Within r2SCAN, ErPt₂ deposited on Si(110) is found to have a specific interfacial energy of 0.02 J m-2.

TaNi₃(001) (Pmmn) grown on Ag₂ZnSiS₄(010) (Pc) was studied in r²SCAN+rVV10, where its shortest nearest-neighbour distance across the interface equals 2.18 Å and its interface dipole potential step ΔV equals 0.08 eV.

a largely disordered AgRe/a-ZrO₂ stack, interfacial oxygen 7 nm⁻² was studied in r2SCAN (remark: a learned potential made the glass), where its vacuum work function of the separated metal slab equals 5.365 eV.

ErMg(110) (Pm3̄m) grown on ZrSe₂(0001) (P3̄m1) was studied in r²SCAN+rVV10, where its shortest nearest-neighbour distance across the interface equals 2.60 Å and its interface dipole potential step ΔV equals -1.52 eV.

Within r²SCAN+rVV10, CuAl₂(110) (I4/mcm) grown on PtP₂(100) (Pa3̄) (remark: this method failed a lab check: work of separation) is found to have an interface separation energy of 2.23 J m-2.

Within HSE06, an AgGaSe₂(101) (I4̄2d)/CdSnP₂(101) (I4̄2d) stack (remark: this method missed its lab check) is found to have a VBO (AgGaSe₂ − CdSnP₂) of -0.12 eV and a CBO (AgGaSe₂ − CdSnP₂) of 0.08 eV.

Within r²SCAN+rVV10, LaOF(001) (P4/nmm) grown on LaAsTe(001) (Pnma) is found to have an interface separation energy of 1.25 J m-2, a shortest nearest-neighbour distance across the interface of 2.34 Å and an interface dipole potential step ΔV of -0.04 eV.

Fd-3m SrPd2(111) on Fm-3m AcH2(111) was studied in r²SCAN+rVV10, where its interface separation energy equals 1.38 J m-2, its shortest nearest-neighbour distance across the interface equals 1.71 Å and its ΔΦ (SrPd₂ relative to AcH₂) equals 0.57 eV.

Within r2SCAN, LaIr₅ deposited on ZnO(0001̄) is found to have a specific interfacial energy of -0.67 J m-2.

Within r2SCAN, AuPb₂ deposited on diamond(110) is found to have a specific interfacial energy of 4.37 J m-2.

Al0.875Ga0.125Sb/AlP0.0625Sb0.9375 on Al0.875Ga0.125Sb(110) was studied in HSE06+SOC, where its CBO (AlP₀.₀₆₂₅Sb₀.₉₃₇₅ − Al₀.₈₇₅Ga₀.₁₂₅Sb) equals -0.055 eV, its VBO (Al₀.₈₇₅Ga₀.₁₂₅Sb − AlP₀.₀₆₂₅Sb₀.₉₃₇₅) equals 0.074 eV, its calculated Eg(Al₀.₈₇₅Ga₀.₁₂₅Sb) equals 1.471 eV and its calculated Eg(AlP₀.₀₆₂₅Sb₀.₉₃₇₅) equals 1.490 eV.

the β-AlGaO₃/β-(Al₀.₁₂₅Ga₀.₈₇₅)₂O₃ heterojunction (substrate: β-Ga₂O₃(2̄01)) was studied in a dielectric-dependent hybrid+SOC, where its CBO (β-(Al0.125Ga0.875)2O3 − β-AlGaO3) equals -0.660 eV, its calculated Eg(β-AlGaO₃) equals 6.054 eV and its calculated Eg(β-(Al0.125Ga0.875)2O3) equals 5.247 eV.